Computed values

Q: What does r²SCAN+rVV10 give for cubic LaZn(100)/monoclinic HfTe3(001)?
A: The work of separation W_sep is 2.03 J m⁻², the shortest film–substrate distance is 3.03 Å and the work function difference (LaZn minus HfTe3) is -2.00 eV.

Task: estimate the r²SCAN+rVV10 result for ZrSi2 in Cmcm (partner: Al(111), face: (0 2 1)).
Answer: adhesion energy per unit area on Al(111) calculated with r2SCAN+rVV10 2.04 J m⁻², wetting ratio W_ad/2γ with Al(111) (r²SCAN+rVV10) 0.93 and Al(111) interface energy σ_int from r2SCAN+rVV10 0.73 J m⁻²

Task: estimate the r²SCAN+rVV10 result for cubic Th(110)/cubic FeRh(110).
Answer: work of separation W_sep 3.11 J m⁻², shortest film–substrate distance 2.52 Å and work function difference (Th minus FeRh) -1.71 eV

Task: estimate the HSE06 with spin–orbit coupling result for the junction between ZnCdSe (6.25% Zn) and Hg0.125Zn0.0625Cd0.0625Mg0.75Se, coherently strained to (001)-oriented Zn0.125Cd0.875Se.
Answer: electron barrier from Zn0.0625Cd0.9375Se into Hg0.125Zn0.0625Cd0.0625Mg0.75Se 0.625 eV, hole barrier from Zn0.0625Cd0.9375Se into Hg0.125Zn0.0625Cd0.0625Mg0.75Se 0.368 eV, theoretical E_g(Zn0.0625Cd0.9375Se) 1.41 eV and theoretical E_g(Hg0.125Zn0.0625Cd0.0625Mg0.75Se) 2.40 eV

Q: What does r²SCAN+rVV10 with HSE06 band edges give for a vertical MoTeS/WSSe heterostructure of monolayers?
A: The electron barrier from WSSe into MoTeS is -1.36 eV.

Q: What does r²SCAN+rVV10 with HSE06 band edges give for Mo0.75W0.25S2 on InSe?
A: The electron barrier from InSe into Mo0.75W0.25S2 is -0.0446 eV.

Q: What does r²SCAN+rVV10 give for hexagonal Hf(0001)/cubic RhSi(100), coincidence cell 4?
A: The work of separation W_sep is 3.98 J m⁻², the shortest film–substrate distance is 2.49 Å and the work function difference (Hf minus RhSi) is -0.0818 eV.

Task: estimate the r²SCAN+rVV10 result for hexagonal BeO(10-10)/tetragonal CdSiAs2(110).
Answer: work of separation W_sep 0.707 J m⁻², shortest film–substrate distance 1.81 Å and dipole-induced potential shift at the interface -0.841 eV